O_Ge in diamond-cubic Ge (1×10²⁰ cm⁻³ neutral defects, O displaced from the lattice site after relaxation) was studied in HSE06 (partly with r2SCAN force constants) + T-matrix and Boltzmann transport (remark: the same calculation in r2SCAN missed its lab check; from a small supercell, whose images affect the defect strongly; rough, as an atom is too loosely held to be harmonic; rough, as it relaxed to another structure than r2SCAN's; that move may be an artifact of one k-point; rough, as its distortion may be an artifact of one k-point), where its phonon thermal conductivity degradation (T = 300 K) equals 69 % and its defect-induced thermal resistivity at 300 K equals 34 m K/kW. N_O in GaInO4Zn in R3m, #160 (ordered structure, O site coordinated by 3 Ga and 1 Zn, neutral charge state, 1 unpaired electron, defect concentration 1×10²⁰ cm⁻³, directionally averaged) was studied in HSE06 (partly with r2SCAN force constants) + T-matrix and Boltzmann transport (remark: the same calculation in r2SCAN missed its lab check; leaves out scattering by the defect's spin or reorientation; the real, disordered material conducts heat much less well; probably a little high, from the phonon mesh), where its phonon thermal conductivity degradation (T = 300 K) equals 1.6 % and its defect-induced thermal resistivity at 300 K equals 0.65 m K/kW. Within r2SCAN + T-matrix and Boltzmann transport, Be_C in 4H-CSi (polytype 4H, cubic (k) C site, charge state -2, N_def = 1E20 cm^-3, direction-averaged, carrier scattering of phonons omitted) (remark: this method missed its lab check on dopants that give free carriers; the defect's scattering is probably a little low; the change in the bonds probably reaches beyond the atoms calculated) is found to have a phonon thermal conductivity degradation (T = 300 K) of 36 % and a defect-induced thermal resistivity at 300 K of 1.3 m K/kW. Sb_P in zinc-blende InP (1 × 10²⁰ neutral defects per cubic centimeter) was studied in PBEsol (partly with r2SCAN force constants) + T-matrix and Boltzmann transport (remark: the same calculation in r2SCAN missed its lab check), where its phonon thermal conductivity degradation (T = 300 K) equals 54 % and its defect-induced thermal resistivity at 300 K equals 23 m K/kW. Within r2SCAN + T-matrix and Boltzmann transport, Mn_Al in w-AlN (q = +2, S = 2/2, n_def = 1×10²⁰ cm⁻³, without phonon–carrier scattering, orientational average) (remark: this method missed its lab check on dopants that give free carriers; the defect's scattering is probably a little low; leaves out scattering by the defect's spin or reorientation) is found to have a phonon thermal conductivity degradation (T = 300 K) of 44 % and a defect-induced thermal resistivity at 300 K of 2.3 m K/kW. Within r2SCAN + T-matrix and Boltzmann transport, W_In in bixbyite In2O3 in Ia-3, #206 (In(C2) site, q = +3, without phonon-carrier scattering, n_def = 1e20 cm⁻³) (remark: this method missed its lab check on dopants that give free carriers; the defect's scattering is probably a little low) is found to have a phonon thermal conductivity degradation (T = 300 K) of 21 % and a defect-induced thermal resistivity at 300 K of 19 m K/kW. P on N's site in wurtzite GaN in P63mc (neutral, 1e20 defects/cm³, averaged over directions) was studied in HSE06 (partly with r2SCAN force constants) + T-matrix and Boltzmann transport (remark: the same calculation in r2SCAN missed its lab check), where its phonon thermal conductivity degradation (T = 300 K) equals 31 % and its defect-induced thermal resistivity at 300 K equals 1.9 m K/kW. Cr_Ge in zinc-blende Ge0.5Si0.5 in F-43m, #216 (chemically ordered model, uncharged defects at 1E20/cm³, 2 unpaired e⁻ per defect) was studied in r2SCAN + T-matrix and Boltzmann transport (remark: this method missed its lab check; leaves out scattering by the defect's spin or reorientation; the real, disordered material conducts heat much less well), where its phonon thermal conductivity degradation (T = 300 K) equals 56 % and its defect-induced thermal resistivity at 300 K equals 10 m K/kW. Within PBEsol (partly with r2SCAN force constants) + T-matrix and Boltzmann transport, F_i in cubic diamond (C) (charge state +1, free-carrier scattering neglected, defect concentration 1 × 10²⁰ cm⁻³) (remark: the same calculation in r2SCAN missed its lab check on dopants that give free carriers; from a small supercell, whose images affect the defect strongly; rough, as an atom is too loosely held to be harmonic) is found to have a phonon thermal conductivity degradation (T = 300 K) of 60 % and a defect-induced thermal resistivity at 300 K of 0.64 m K/kW. F on O's site in alpha-Ga2O3 in R-3c (charge +1, no free-carrier scattering, 1e20 defects/cm³, averaged over directions) was studied in r2SCAN + T-matrix and Boltzmann transport (remark: this method missed its lab check on dopants that give free carriers; the defect's scattering is probably a little low), where its phonon thermal conductivity degradation (T = 300 K) equals 3.1 % and its defect-induced thermal resistivity at 300 K equals 2.0 m K/kW. Rh on Mg's site in MgO in Fm-3m (charge +1, no free-carrier scattering, 1e20 defects/cm³) was studied in HSE06 (partly with r2SCAN force constants) + T-matrix and Boltzmann transport (remark: the same calculation in r2SCAN missed its lab check on dopants that give free carriers; the defect's scattering is probably a little low), where its phonon thermal conductivity degradation (T = 300 K) equals 21 % and its defect-induced thermal resistivity at 300 K equals 5.0 m K/kW. Fe_Si in c-Si (defect charge -1, spin moment 1 μB, 1×10²⁰ defects per cm³, phonon-electron scattering not included) was studied in PBEsol (partly with r2SCAN force constants) + T-matrix and Boltzmann transport (remark: the same calculation in r2SCAN missed its lab check on dopants that give free carriers; leaves out scattering by the defect's spin or reorientation; rough, as its electronic state depends on the k-points), where its phonon thermal conductivity degradation (T = 300 K) equals 68 % and its defect-induced thermal resistivity at 300 K equals 16 m K/kW.